Computed values

formula	case	theory	remark	result
AlN(0001), with NH2 on three in four of the top Al atoms and NH3 on the rest	HfCl4 adsorbed, 1.00 nm² cell	transition-state theory on optB88-vdW//r2SCAN+rVV10	not checked against measurements; the polar slab has an unscreened field	Arrhenius activation energy of molecular desorption (250 °C) 1.40 eV; log10 of the rate constant of molecular desorption in s⁻¹ (150 °C) 2.1; log10 of the rate constant of molecular desorption in s⁻¹ (250 °C) 5.3; log10 of the rate constant of molecular desorption in s⁻¹ (350 °C) 7.5; log10 of the rate constant of molecular desorption in s⁻¹ (450 °C) 9.0
amorphous SiO2 film surface with an areal OH density of 4.1/nm²	trimethylindium adsorbed on a full inhibitor layer of (dimethylamino)trimethylsilane (bound by SiMe3(NMe2) + H* → SiC3H9* + C2H7N; 2.8 per nm²), 1.45 nm² supercell	transition-state theory on r2SCAN+rVV10	not checked against measurements; one patch of a glass that a learned potential made; the slab has a lower form; with estimated vibrations	Arrhenius activation energy of molecular desorption (250 °C) 0.49 eV; log10 of the prefactor of molecular desorption in s⁻¹ (250 °C) 16.3; log10 of the rate constant of molecular desorption in s⁻¹ (150 °C) 10.4; log10 of the rate constant of molecular desorption in s⁻¹ (250 °C) 11.6; log10 of the rate constant of molecular desorption in s⁻¹ (350 °C) 12.3